Calculated properties

* beta-gallium(III) oxide, Zn-Fe pair (ZnGa–FeGa), charge +1, spin 3/2, on the Ga site with 4 O at a mean 1.84 Å and the Ga site with 6 O at a mean 2.00 Å, about C1 symmetry, nucleus: O with 1 Fe at 1.72 Å, 1 Zn at 2.07 Å and 1 Ga at 2.10 Å, 1.72 Å from the atom with the most spin: HSE06 hybrid DFT (remark: the ground state is unsure) p-orbital spin population in the atom's PAW sphere 0.186 electrons
* baddeleyite (zirconium dioxide), Ti-C pair (TiZr–CO), charge -1, spin 1/2, on the O site with 4 Zr at a mean 2.21 Å, about C1 symmetry, nucleus: O with 3 Zr at 2.12 to 2.21 Å and 1 Ti at 2.32 Å, 2.57 Å from the atom with the most spin: HSE06 hybrid DFT (remark: this charge is never the stable one) p-orbital spin population in the atom's PAW sphere 0.046 electrons
* monoclinic hafnia, Y-Ti pair (YHf–TiHf), charge 0, spin 1/2, about C1 symmetry, nucleus: O with 3 Hf at 2.05 to 2.13 Å, 2.72 Å from the atom with the most spin: HSE06 hybrid DFT (remark: a lower, rearranged state exists) p-orbital spin population in the atom's PAW sphere 0.022 electrons
* wurtzite GaN in P63mc, B on Ga's site next to Fe on Ga's site, charge 0, spin 5/2, about C1 symmetry, nucleus: N with 3 Ga at 1.95 Å and 1 Fe at 1.96 Å, 1.96 Å from the atom with the most spin: HSE06 hybrid DFT p-orbital spin population in the atom's PAW sphere 0.105 electrons